DFT results

Compound  Symmetry  Functional  Result  experiment
MnCl  I4/mmm  r²SCAN+U+rVV10  density 3.39 g/cm³; energy above competing phases 432 meV/atom  -
CrMoO3  R-3  r²SCAN+U  density 6.02 g/cm³; energy above competing phases 2 meV/atom  -
Cs2MnCl4  I4/mmm  r²SCAN+U+rVV10  density 3.51 g/cm³; energy above competing phases -3 meV/atom  -
SrCaF4  I4_1/amd  r²SCAN  density 3.82 g/cm³; cohesive energy 5.46 eV/atom  -
BaSrAlO2(BO3)  P4bm  r²SCAN  density 5.06 g/cm³; energy above competing phases 130 meV/atom; cohesive energy 6.13 eV/atom  -
NdMn2Si2  I4/mmm  r²SCAN  density 5.80 g/cm³; energy above competing phases -82 meV/atom; states at Fermi level 0.63 per eV per atom  -
cubic LaAlO3  Pm-3m  r²SCAN  density 6.54 g/cm³; energy above competing phases -67 meV/atom; cohesive energy 6.82 eV/atom  LaAlO3 (perovskite, R-3c): density = 6.532 g/cm³ (from unit-cell volume)
MnNi3Ga  I4mm  r²SCAN  density 8.60 g/cm³; energy above competing phases 28 meV/atom; cohesive energy 4.31 eV/atom; states at Fermi level 0.56 per eV per atom  -
cubic AlV2O4  -  r²SCAN  density 4.57 g/cm³; energy above competing phases -53 meV/atom; cohesive energy 6.30 eV/atom; states at Fermi level 0.16 per eV per atom  -
CrVO3  R3c  r²SCAN+U  density 5.05 g/cm³; energy above competing phases 3 meV/atom  -
ZnTh(BO3)2  P-4n2  DFT-LDA  density 5.72 g/cm³  -